DFT results

Formula  System  Theory  Remark  Result
H-covered Ge(111) with one adatom bound to each topmost Ge  etch step (*Ge)SiH2Cl + HCl(g) → *GeH + SiH2Cl2(g) (HCl breaking the last Si-Ge back bond), simulation box with 1.25 nm² in-plane area  r2SCAN+rVV10  -  ΔE<sub>ZPE</sub>, adsorbed reactant to TS -0.03 eV; ZPE(TS) − ZPE(separated reactants) -0.01 eV; zero-point vibrational energy (ZPVE) correction to the pre-reaction adsorption energy 0.03 eV; vibrational zero-point energy of the separated products relative to that of the separated reactants 0.05 eV
hydroxylated α-Al<sub>2</sub>O<sub>3</sub>(0001) with 15.3 bridging OH per nm²  reaction O-H* + SiMe(NMe2)3 → O-SiMe(NMe2)2* + HNMe2 (first ligand exchange), simulation box cross-sectional area: 1.37 nm2  r2SCAN+rVV10  -  change in zero-point energy from the adsorbed initial state to the transition state 0.05 eV; zero-point energy of the transition state relative to that of the isolated reactants 0.08 eV; ΔZPE of adsorption prior to reaction 0.03 eV; vibrational zero-point energy of the separated products relative to the separated reactants -0.03 eV
low-cristobalite SiO<sub>2</sub>(101) carrying 4.9 single (Q³) SiOH groups per 100 Å²  reaction O-H* + ZnMe2 → O-ZnMe* + CH4 (first ligand exchange), simulation box cross-sectional area: 1.63 nm2  r2SCAN+rVV10  -  change in zero-point energy from the adsorbed initial state to the transition state -0.10 eV; zero-point energy of the transition state relative to that of the isolated reactants -0.06 eV; ΔZPE of adsorption prior to reaction 0.04 eV; vibrational zero-point energy of the separated products relative to the separated reactants 0.02 eV
silicon (100)-(2×1) with a single chlorine on each dimer atom  etch step (*Si)SiCl3 + HCl(g) → *SiH + SiCl4(g) (HCl breaking the last Si-Si back bond; once the site has reacted with 2 HCl), periodic surface cell, 1.18 nm² in area  r2SCAN+rVV10  includes the strain of a crowded layer; other bonds change too; the highest saddle is another bond's  ZPE(TS) − ZPE(adsorbed state) -0.06 eV; zero-point correction to the apparent activation barrier, measured from the separated reactants -0.04 eV
β-Si3N4(0001) with 6.0 Cl and 6.0 NH per nm²  etch step (*N)2(*NH)SiCl + HF(g) + HF(g) → (*N)(*NH)SiClF + *NH + HF(g) (HF breaking the Si-N back bond (to *N), with a second HF as the proton's relay), 1.50 nm² cell  r2SCAN+rVV10  the saddle covers only a later part of the step  ΔE<sub>ZPE</sub>, adsorbed reactant to TS 0.02 eV; ZPE(TS) − ZPE(separated reactants) 0.14 eV